Crystal	Symmetry	Theory	Result
LaYMo2Si2C	Cm	r2SCAN	PDOS(EF) of lanthanum 5d orbitals per eV per atom of La 0.22; PDOS(EF) of lanthanum 4f orbitals per eV per atom of La 0.033; PDOS(EF) of yttrium 4d orbitals per eV per atom of Y 0.19; PDOS(EF) of molybdenum 4d orbitals per eV per atom of Mo 0.44; PDOS(EF) of silicon 3p orbitals per eV per atom of Si 0.052; PDOS(EF) of carbon 2p orbitals per eV per atom of C 0.038
La2Pt2Ga	C2/c	r2SCAN	calculated Eg 0.00 eV